AlB2-type HfB2 [P6/mmm], -3% uniaxial strain along [0001] | PET-OMat-S (machine-learned potential) | strain energy per atom: 11.13 meV per atom | uniaxial tensile stress (negative in compression): -12.04 GPa